First-principles data

amorphous Ga-Zn oxide (Ga:Zn = 5:1), Zn atom (with a share of the trapped electrons; neighbours O at 1.93, 2.03 and 2.07 Å; nearest metal Ga at 2.48 Å; 1.55 Å from the defect) at an O vacancy holding one H (charge -1; as H on metal; the missing O was bonded to 2 Ga and 2 Zn; nearest metals Zn at 1.6 Å, Ga at 1.8 Å, Ga at 2.1 Å, Zn at 2.2 Å and Ga at 3.2 Å) by r2SCAN (remark: a learned potential made the glass; metals trap two of the electrons) => gain of s electrons in the atom's sphere (relative to the same atom without the defect) 0.07